According to HSE06@PBE, Mo1 O8 Te1 Zr1 (space group P3m1) has a calculated smallest direct gap of 5.141 eV.
At the PBEsol level, a chalcopyrite AgGaS2(110) slab (space group I-42d) (film 4.0 angstroms in thickness) shows a surface energy of 0.38 J/m².
According to PBE, Mg1 N2 Ru1 (space group R3m) (remark: without LO-TO splitting) has a highest zone-center phonon frequency of 716 cm⁻¹.
According to PBEsol, Ge1 N8 Si5 (space group Pm) has a lattice constant a of 7.698 Å, a lattice constant b of 2.946 Å and a lattice constant c of 7.733 Å.
As measured, AgCl (Fm-3m) has an electron affinity of 3 eV. At the r2SCAN+rVV10 level, a rocksalt AgCl(110) slab (space group Fm-3m) (film 9.6 angstroms in thickness) shows an electron affinity of 4.31 eV.
In experiments on NaI (Fm-3m), the ionisation energy is 7.3 eV (photoemission threshold). At the HSE06 level, the (110) surface of NaI (space group Fm-3m) (9.1 Å film) shows an ionization potential of 6.41 eV.
At the PBEsol level, a neutral vacancy on the copper sublattice (V_Cu) in Cu1 P2 Y1 Zn1 (space group P3m1) (30-atom simulation cell) shows a mean outward shift of the defect site's first shell of neighbours of 0.026 Å and a largest shift of a host atom of 0.066 Å.
At the PBEsol level, a neutral Y-on-Sc antisite in YScO3 (space group P-1) (30-atom cell, from the pure elements) (remark: doubtful: it relaxed to a cell whose proportions differ from the given one's by over 8%) shows a formation energy of -0.04 eV.